Calculated properties

HSE predicts that Mg_Si in 3C-CSi (space group F-43m, cubic) (3C polytype, charge 0, spin 1, about C3v symmetry, nucleus: C with 3 Si at 1.82 Å and 1 Mg at 2.04 Å, 3.44 Å from the atom with the most spin) has a principal ¹³C hyperfine value (smallest in size) of -2.50 MHz, a principal ¹³C hyperfine value (middle in size) of -2.50 MHz, a principal ¹³C hyperfine value (largest in size) of -3.78 MHz and a core-polarization part of the isotropic ¹³C hyperfine coupling of -0.79 MHz.
HSE gives Mo on C's site in C (space group Fd-3m) (charge -1, spin 1/2, about D2d symmetry, nucleus: C with 4 C at 1.52 to 1.55 Å, 3.93 Å from the atom with the most spin, mean of 4 alike) a principal ¹³C hyperfine value (smallest in size) of 3.31 MHz, a principal ¹³C hyperfine value (middle in size) of 3.35 MHz, a principal ¹³C hyperfine value (largest in size) of 5.39 MHz and a core-polarization part of the isotropic ¹³C hyperfine coupling of -0.40 MHz.